Simulation summary

## SnGeO2 [P4/nmm], +1% uniaxial strain along [100]
HISS results
theoretical bandgap energy: 1.54 eV

## Hf2ZrCN2 [P3m1], +1.5% uniaxial strain along [11-20]
HSE12s results
density of states within about 0.2 eV of the Fermi energy: 0.226 states/eV per atom
strain energy: 3.935 meV atom⁻¹
uniaxial normal stress (compression negative): 6.626 GPa